First-principles data

Calculations on Ge2Sn [I41/amd] with DFT (LDA) yield a ΔE$_{f}$ of 0.04 eV/atom.